Computed values

Formula & Symmetry & Method & Absorption cross section per unit volume of a small sphere in water from 400 to 700 nm [μm²/μm³] & Absorption cross section per unit volume of a small sphere in water from 700 to 1350 nm [μm²/μm³] \\
\hline
Ba$_{2}$LaB$_{18}$ & P4/mmm & r2SCAN & 6.2 & 14 \\
Cr$_{2}$TeSe$_{2}$ & Immm & r2SCAN & 15 & 6.2 \\
Ta$_{2}$Se$_{2}$S & P2$_{1}$/m & r2SCAN & 11 & 7.3 \\
Zn$_{2}$Ga$_{3}$ & C2/m & r2SCAN & 3.4 & 0.84 \\
Sc$_{2}$RhZn & Pmma & r2SCAN & 21 & 6.6 \\
InSn & Cmmm & r2SCAN & 4.6 & 1.6 \\
Y4Te3Se & R-3m & r2SCAN+rVV10 & 33 & 9.7 \\
Ba2MgPt2 & Immm & r2SCAN & 22 & 8.1 \\